Computed values

a-InGaZnO4 cooled at a rate of 270 × 10¹² K/s, O atom (bonded to 1 In, 1 Ga and 2 Zn; 3.00 Å from the defect) at an O vacancy (charge 0; the missing O was bonded to 2 In and 1 Zn; nearest metals Zn at 1.7 Å, In at 1.9 Å, In at 2.4 Å, Zn at 2.9 Å and Zn at 3.1 Å) by DFT-r2SCAN (remark: such values missed their lab check; a learned potential made the glass; the sign means little, as η is near 1) => ¹⁷O C_Q -2.12 MHz, quadrupole asymmetry parameter η 1
amorphous indium gallium zinc oxide with an atomic ratio of In:Ga:Zn = 4:2:3, O atom (bonded to 2 In and 2 Zn; 3.43 Å from the defect) at interstitial H (charge -1; as H on metal; nearest metals In at 1.8 Å, Zn at 2.3 Å, In at 2.8 Å, Zn at 3.0 Å and Zn at 3.1 Å) by DFT-r2SCAN (remark: such values missed their lab check; a learned potential made the glass; usually not the lowest form at this charge) => ¹⁷O C_Q 2.15 MHz, quadrupole asymmetry parameter η 0.62
amorphous indium gallium zinc oxide with an atomic ratio of In:Ga:Zn = 5:1:3, O atom (bonded to 2 In and 2 Zn; 3.42 Å from the defect) at an O vacancy (charge 0; the missing O was bonded to 4 In; nearest metals In at 1.7 Å, In at 1.9 Å, In at 2.1 Å, In at 2.6 Å and Zn at 3.2 Å) by LAK on r²SCAN geometries (remark: such values missed their lab check; a learned potential made the glass; it may ionize in a larger cell) => ¹⁷O C_Q -2.48 MHz
amorphous indium gallium zinc oxide with an atomic ratio of In:Ga:Zn = 1:1:4, O atom (bonded to 1 In, 1 Ga and 2 Zn; 3.00 Å from the defect) at an O vacancy holding one H (charge +1; as H on metal; the missing O was bonded to 1 In and 3 Zn; nearest metals Zn at 1.7 Å, Zn at 1.9 Å, In at 2.2 Å, Zn at 2.5 Å and Ga at 3.6 Å) by DFT-r2SCAN (remark: such values missed their lab check; a learned potential made the glass) => ¹⁷O C_Q 2.73 MHz, quadrupole asymmetry parameter η 0.79
amorphous In2O3, O atom (bonded to 4 In; 2.99 Å from the defect) at an O vacancy (charge +2; the missing O was bonded to 3 In; nearest metals In at 2.5 Å, In at 2.9 Å, In at 3.2 Å, In at 3.6 Å and In at 3.8 Å) by HSE06 on r²SCAN geometries (remark: such values missed their lab check; a learned potential made the glass; includes a lasting rearrangement of the glass) => ¹⁷O C_Q -1.74 MHz
amorphous In-Ga-Zn oxide (In:Ga:Zn = 5:1:6), O atom (bonded to 2 In and 2 Zn; 3.58 Å from the defect) at an O vacancy holding one H (charge +1; as H on metal; the missing O was bonded to 2 In and 2 Zn; nearest metals Zn at 1.9 Å, In at 2.0 Å, In at 2.2 Å, Zn at 2.4 Å and Zn at 3.0 Å) by DFT-r2SCAN (remark: such values missed their lab check; a learned potential made the glass) => ¹⁷O C_Q 2.25 MHz, quadrupole asymmetry parameter η 0.81
amorphous In-Ga-Zn oxide (In:Ga:Zn = 2:2:1), O atom (bonded to 3 In; to 4 In without the defect; 3.46 Å from the defect) at interstitial H (charge -1; as a hydroxyl; nearest metals Ga at 2.6 Å, In at 2.6 Å, Ga at 2.6 Å, In at 2.7 Å and Ga at 3.1 Å) by HSE06 on r²SCAN geometries (remark: such values missed their lab check; a learned potential made the glass; it may ionize in a larger cell; metals trap two of the electrons, and in HSE06 such forms are almost never as stable as charge +1) => ¹⁷O C_Q -3.63 MHz
amorphous indium gallium zinc oxide with an atomic ratio of In:Ga:Zn = 4:1:1, O atom (bonded to 4 In; 3.62 Å from the defect) at interstitial H (charge -1; as a hydroxyl; nearest metals Ga at 2.4 Å, In at 2.6 Å, In at 2.7 Å, In at 2.8 Å and In at 3.2 Å) by DFT-r2SCAN (remark: such values missed their lab check; a learned potential made the glass; metals trap two of the electrons, and in HSE06 such forms are almost never as stable as charge +1; includes a lasting rearrangement of the glass) => ¹⁷O C_Q -2.24 MHz, quadrupole asymmetry parameter η 0.25
amorphous In-Ga-Zn oxide (In:Ga:Zn = 2:1:1), O atom (bonded to 1 In and 2 Ga at 1.88 to 2.15 Å), defect-free, quenched sample 5 by LAK on r²SCAN geometries (remark: such values missed their lab check; a learned potential made the glass) => ¹⁷O C_Q 4.13 MHz